First-principles data

Formula, Space group, System, Method, Remark, Result, experiment
low-density amorphous InGaZnO₄ (4.75 g/cm³), -, "Ga atom (neighbours O at 1.84, 1.86 and 1.88 Å; H at 1.58 Å; nearest metal Ga at 3.22 Å; 1.58 Å from the defect) at an O vacancy holding one H (charge -1; as H on metal; the missing O was bonded to 2 In and 1 Ga; nearest metals Ga at 1.6 Å, In at 2.3 Å, Ga at 3.3 Å, In at 3.6 Å and In at 3.7 Å)", LAK on r2SCAN geometries, "such values missed their lab check; a learned potential made the glass; metals trap two of the electrons, and in HSE06 such forms are almost never as stable as charge +1", ⁷¹Ga C_Q -9.4 MHz; EFG asymmetry parameter η 0.71, -
normal Hf-O bond near the interface of a-HfO₂ on a-In₂O₃, -, "2.0 Å into the amorphous HfO2 from interface 1, total charge 0, reaction: among the atoms of Hf-O + HF, a step that breaks O-H and forms O-H", RPBE, one path at one site in one model; a more direct path may be much lower; not checked against measurements, apparent activation energy relative to the separated neutral site and gas-phase HF 0.76 eV, -
Si dangling bond back-bonded to three O atoms near the SiO₂/Si(110) interface, -, "4.3 Å into the amorphous SiO2 from interface 2, total charge 0, reaction: Si• + H2 → Si-H + H", LC-ωPBE, one path at one site in one model; the reactants have a lower arrangement; the same calculation in HSE06 missed its lab check, initial-state energy relative to the isolated neutral dangling bond and gas-phase H₂ 0.39 eV, -
LiNbO3, R3c, "LiNbO3-type structure, in hydrostatic tension", HSE06 on r2SCAN geometries, not checked against measurements; in r2SCAN an instability sets in before the peak, theoretical strength in hydrostatic tension estimated at the r2SCAN peak-stress strain 7.71 GPa, -
MoCl₅ + SiCl₃ → MoCl₄ + SiCl₄ reaction with all species adsorbed on the Si-terminated (112) surface of the tetragonal phase of MoSi₂, -, -, rev-vdW-DF2, "this method missed its lab check; a lower path, on which other bonds change too, may exist; further bonds break past the saddle", activation energy relative to the separately adsorbed reactants 1.39 eV, -
reaction between adsorbed CH and one oxygen adatom giving adsorbed OH and a carbon adatom on the (101̄5) face of ruthenium, -, -, harmonic transition-state theory on r2SCAN+rVV10//rev-vdW-DF2, the same calculation in rev-vdW-DF2 missed its lab check on barriers, "log10 of the site-normalized forward rate constant in s⁻¹ at unit coverages, 200 °C 0.8; log10 of the site-normalized forward rate constant in s⁻¹ at unit coverages, 300 °C 2.9; log10 of the site-normalized forward rate constant in s⁻¹ at unit coverages, 400 °C 4.4; 300 °C reverse rate constant per site at unit coverages, log10(k/s⁻¹) 5.8", -
reaction Cu(hfac)(vtms)* → Cu(vtms)* + hfac* on Cu(111), -, "hfac: hexafluoroacetylacetonate, vtms: vinyltrimethylsilane, SiC5H12", optB88-vdW//rev-vdW-DF2, this method puts whole depositions too far uphill, "reaction energy relative to isolated adsorbed species, without coadsorbate interactions 0.41 eV", -
the gas-phase reaction Pt(acac)2 → Pt(acac) + acac, -, acac: acetylacetonate, RPBE//PBE0-D3(BJ), not checked against measurements, enthalpy of reaction at 298 K 393.7 kJ/mol, -
gas-phase dissociation InH(NEt2)⁺ → InH⁺ + NEt2, -, -, ωB97M-V//ωB97X-D3(BJ), not checked against measurements, fragmentation energy at 0 K 3.08 eV, -
low quartz (SiO₂), -, "vacancy-B pair (V_O–B_Si), charge 0, spin 1/2, about C1 symmetry, nucleus: Si with 3 O at 1.62 to 1.63 Å, with the most spin", PBEsol on HSE06 geometries, -, spin density integrated over the atom's Voronoi cell 0.677 electrons, -
β-Si3N4(0001) with 6.0 NH2 and 6.0 NH per nm², -, "C atom (in C4H12NSi; bonded to 3 H and Si; one of 2 alike) of the adsorbed product of the step N-H* + SiMe2(NMe2)2 → N-SiMe2(NMe2)* + HNMe2, coverage 0.67 per nm²", PBEsol ΔSCF on r2SCAN+rVV10 geometries, not checked against measurements; the product may have lower forms, ΔEb(C 1s) vs. C bound to 3 H and one Si in gaseous (CH3)2Si[N(CH3)2]2 -1.31 eV, -
dipolar dissociation (DD) channel e⁻ + IrH₂ → H⁻ + [IrH]⁺ + e⁻ (gas phase), -, -, r2SCAN-D4//ωB97X-D3(BJ), not checked against measurements, 0 K thermochemical threshold energy 11.27 eV, -
a-InGaZnO (In:Ga:Zn = 5:1:3), -, "O atom (bonded to 2 In and 2 Zn; 2.76 Å from the defect) at an O vacancy holding one H (charge +1; as H on metal; the missing O was bonded to 1 Ga and 2 Zn; nearest metals Ga at 1.8 Å, Zn at 2.0 Å, Zn at 2.3 Å, Zn at 2.9 Å and Zn at 3.2 Å)", r2SCAN, "not checked against measurements; a learned potential made the glass; without the cell's charged background, about 0.2 eV higher per unit of positive charge; with the core hole its sign may differ", initial-state O 1s binding energy relative to the average for oxygen in the defect-free film 0.39 eV; initial-state oxygen 1s core-electron binding energy minus that of the same atom without the defect 0.15 eV, -
gaseous Ni(CO), -, name: carbonylnickel, ωB97X-D3(BJ), -, Ni–C separation 1.682 Å, -
polar orthorhombic HfO₂ with C substituting for 6.25% of the cations, -, "stress-free, one Hf₃₀C₂O₆₄ SQS, homogeneous ferroelectric reversal, oxygen shifting across the cation planes via the Pbcm phase", r2SCAN+rVV10, -, mean anion shift relative to the cation sublattice 0.738 Å; mean effective charge of an anion over its switching displacement -2.02 e, -
"SiFI₂ on Si-terminated MnP-type RhSi(011), axes b < a < c", -, -, RPBE//rev-vdW-DF2, "the same calculation in rev-vdW-DF2 missed its lab check; some starts fell apart, so it may be short-lived", "energy of formation from HF(g), SiH₄(g), HI(g) and H₂(g) -2.96 eV", -
bare tungsten(110), -, "reaction Mo(CO)6 → Mo(CO)5* + CO* at a full inhibitor layer of bis(dimethylamino)dimethylsilane (bound by SiMe2(NMe2)2 → SiC4H12N* + C2H6N*; 1.3 per nm²), supercell area of 1.48 nm²", rev-vdW-DF2//r2SCAN+rVV10, "not checked against measurements; other bonds change too; the inhibitors move aside, over an unknown barrier; the top may be a constrained point on the way into the layer", "apparent activation energy relative to the separated reactants 0.12 eV; transition-state destabilization by the inhibitor (positive if raised), inhibited minus uninhibited surface at their respective best sites 4.97 eV", -
the gas-phase reaction ScI2 → ScI + I, -, -, PBE0-D3(BJ), not checked against measurements; a ground state's spin is unsure, BDE at 298 K 362.2 kJ/mol; reaction entropy at a temperature of 298 K and a pressure of 1 bar 99 J/(mol K), -
distorted form of the adsorbate-free c-TaN(100) surface, -, "surface Ta atom (bonded to 5 N, and to O of the adsorbate; 0.7 Å below the adsorbate-free surface's top heavy atom; one of 2 alike) beside intact adsorbed acetylacetone (enol), 0.65 nm⁻² coverage", r2SCAN ΔSCF on r2SCAN+rVV10 geometries, "its lab check passed, but had no case like this; the thin slab distorts; the surface is metastable, as it has a lower form; the slab is probably too thin, so it may be 0.4 eV off; its calibration, in a metal, may not carry over; at best metastable, as a reacted form is lower", binding energy Eb of the tantalum 4f7/2 level with respect to the Fermi energy after calibration to one experimental line 24.12 eV, -
the reaction BH3* + I* → BH2* + HI* on Mo(321), -, -, RPBE//rev-vdW-DF2, -, activation energy relative to the separately adsorbed reactants 2.55 eV, -
CH₂CNH adsorbed on the (111) facet of CoSi₂ with Si as the terminating layer, -, -, rev-vdW-DF2, this method missed its lab check on binding energies, "harmonic ΔG_ads at 200 °C, 10 Pa -0.76 eV; harmonic ΔG_ads at 300 °C, 10 Pa -0.47 eV; harmonic ΔG_ads at 400 °C, 10 Pa -0.19 eV", -
monoclinic ZrO₂, P2₁/c, "Pt substitutional on Zr, charge -2, atom: O with 1 Pt at 2.05 Å and 3 Zr at 2.15 to 2.23 Å, 2.1 Å from the defect", r2SCAN, -, ground-state Bader charge of O -1.23 e; shift in the QTAIM atomic charge of O from its value in the defect-free crystal 0.13 e, -
Si-I, -, "In-Ge pair (In_Si–Ge_Si), charge -1, atom: Ge with 3 Si at 2.37 Å and 1 In at 2.55 Å, part of the defect", r2SCAN ΔSCF, such values missed their lab check; one k-point can split like atoms by about 0.3 eV, "Ge 2p XPS chemical shift vs. Ge on the Si site (q = 0) -0.75 eV; initial-state component of the Ge 2p XPS chemical shift, referenced to germanium substituting for silicon in the 0 charge state -0.69 eV; final-state component of the Ge 2p CLS (vs. Ge_Si with q = 0) -0.06 eV", -
"shorted FeCAP made of (001)-oriented Pca21 Hf₀.₅Zr₀.₅O₂ and (111)-oriented, titanium-terminated TiN electrodes", -, "ordered alloy, 6 cation layers thick, TiN (NaCl structure) strained to the film's in-plane lattice, single-domain state, abrupt interfaces, polarization zero at cubic fluorite", spin-polarized r2SCAN+rVV10 on geometries relaxed without spin, the same calculation in HSE06 missed its lab check; the film is so thin that its interfaces distort its middle; the film became distorted at an interface, n-type SBH (polarization away from the interface) 0.76 eV; Φn (P pointing toward the interface) 0.45 eV; hole barrier height for polarization directed away from the interface 3.76 eV; hole barrier height for polarization directed toward the interface 4.07 eV, -
"hydroxylated α-Al2O3(0001), with 15.3 bridging OH per nm²", -, "ordered monolayer of the aminosilane C10H17NSi (O-H* + R-SiMe2(NMe2) → O-SiMe2R* + HNMe2, R = phenyl), 2.56 molecules per nm², 2 per cell", optB88-vdW on rev-vdW-DF2 geometries, not checked against measurements, monolayer formation energy per molecule from the uncoated substrate and the vapor (negative values favorable) -0.60 eV, -
(0 1 1) Ni₂Si surface, Pnma, "outer planes as cut: Ni2/Ni2/Si2/Si2 at depths of 0.0/0.9/1.0/1.9 Å, axes: 5.0 × 3.7 × 7.0 Å", rev-vdW-DF2, not checked against measurements, work function φ 4.83 eV, Ni2Si (Pnma): work function = 4.94 eV
"one Cu atom on free-standing monolayer 1H-TaS2 with two S vacancies, one in each face and as close as they can be", -, -, RPBE on rev-vdW-DF2 geometries, the same calculation in r2SCAN+rVV10 missed its lab check, "depth of the deepest binding site below the free-atom energy (positive if bound) 2.89 eV; energy of the transition state for crossing the sheet, with the free atom as zero -1.68 eV; most favorable site energy, adatom on the perfect sheet as reference -0.44 eV; ΔETS for passing through the sheet (ref. adatom on pristine sheet) 0.77 eV", -
germanium-doped wurtzite GaN (18.8% of the cation sites) with 6.25% compensating cation vacancies, -, "relaxed lattice parameters and positions (zero stress), one Ga₃₆Ge₉N₄₈ SQS, no configurational averaging", r2SCAN+rVV10, not checked against measurements, cell length a 3.167 Å; unit-cell edge c 5.159 Å, -
zinc-blende SiC, -, "H substitutional on C, chemical potentials referenced to the elemental phases", r2SCAN with HSE06 band edges, not checked against measurements, defect formation energy with EF halfway between the VBM and CBM 3.93 eV; most stable charge state with the Fermi level at midgap 1 e, -
gaseous YBr2⁻, -, "singlet, anion of: yttrium dibromide", ωB97X-D3(BJ), -, Hirshfeld atomic charge of Y -0.14 e; Hirshfeld charge on each Br atom -0.43 e, -
surface reaction Al(CH₃)₃_ads → Al(CH₃)₂_ads + CH₃_ads at the Al/Ni-terminated (110) surface of NiAl, -, -, harmonic transition-state theory on rev-vdW-DF2, this method missed its lab check on barriers, "lg(k_fwd/s⁻¹) at 200 °C 11.9; lg(k_fwd/s⁻¹) at 300 °C 12.1; lg(k_fwd/s⁻¹) at 400 °C 12.2; 300 °C reverse rate constant per site at unit coverages, log10(k/s⁻¹) 10.4; log10 of the fraction of gas-phase collisions with the surface that lead to reaction at 300 °C 0.0", -
gas-phase ion-pair formation e⁻ + BMe2(SiCl3) → BMe(SiCl3)⁺ + CH3⁻ + e⁻, -, -, ωB97M-V//ωB97X-D3(BJ), not checked against measurements, 0 K thermochemical threshold energy 11.24 eV, -